Computed values

## (11$\bar{2}$0)-oriented Nb$_{4}$AuAlC$_{2}$ surface (P$\bar{6}$m2), 6.2 Å thick film
DFT (r2SCAN) results
remark: doubtful: the cells may differ in a second way, such as a distortion that only some of them made, so their differences needn't come from the stated change
surface energy: 2.49 J/m²

## (110)-oriented B2 USb surface, 15.6 Å thick film
DFT-PBEsol results
surface energy: 0.97 J/m²

## (11$\bar{2}$0)-oriented InSn$_{2}$Te$_{3}$ surface (P$\bar{3}$m1), 8.8 Å thick film
r2SCAN+SOC results
remark: doubtful: it includes the strain energy of another functional's geometry
surface energy: 0.21 J/m²

## (110)-oriented Pd$_{2}$Au$_{2}$Ag$_{3}$ surface (C2/m), 11.0 Å thick film
hybrid DFT (HSE06) results
remark: doubtful: it includes the strain energy of another functional's geometry
surface energy: 1.22 J/m²

## Fe5O8 (C2/m), (110) surface, 14.3 Å film
hybrid DFT (HSE06) results
remark: doubtful: it includes the strain energy of another functional's geometry
surface energy: 0.99 J/m²

## (11$\bar{2}$0)-oriented GaBP$_{2}$ surface (P3m1), 3.5 Å thick film
MS0 results
remark: doubtful: it includes the strain energy of another functional's geometry
surface energy: 0.41 J/m²

## (010)-oriented LaPdGa$_{2}$Si surface (Imm2), 12.6 Å thick film
DFT-PBEsol results
surface energy: 1.27 J/m²

## (100)-oriented SrPdAuSn$_{2}$ surface (P4/nmm), 4.7 Å thick film
r2SCAN+SOC results
remark: doubtful: it includes the strain energy of another functional's geometry
surface energy: 0.76 J/m²